1. Ti4N3 (R-3m): MEAM (force field) (remark: doubtful: the cell is unstable against strain in DFT) shear modulus (Hill average) 97.91 GPa, Young's modulus (Hill average) 255.1 GPa, elastic constant C11 403.9 GPa, elastic constant C12 139.1 GPa, elastic constant C13 142.2 GPa, elastic constant C33 301.0 GPa
2. tetragonal NiPdCu4Zn6 (I4/mmm): DFT-HSE06 (remark: doubtful: it includes the strain energy of another functional's geometry) energy of formation -0.21 eV per atom
3. epsilon-Ag3Sn (Pmmn): AM05 density of states within about 0.4 eV of the Fermi level 0.251 states/eV per atom
4. tetragonal La4HfAs5 (I4), (100) surface, 9.4 Å film: DFT-PBEsol mean distance to the nearest neighbour 2.787 Å, distance between the film's outermost nuclei 8.646 Å, shortest distance between two atoms 2.573 Å
5. rhombohedral CaAg4ZnGa2 (R-3m), (10-10) surface, 3.9 Å film: DFT-HSE06 (remark: doubtful: it includes the strain energy of another functional's geometry) surface energy 0.79 J/m²
6. monoclinic CaLa2Ru (C2/m), (100) surface, 12.6 Å film: DFT-PBEsol work function 2.71 eV
7. rhombohedral Pt6Ga8Ge (R-3): DFT-PBEsol volume 16.4 Å³ per atom
8. rhombohedral Zr2WCr3 (R-3m): DFT-PBEsol volume 15.5 Å³ per atom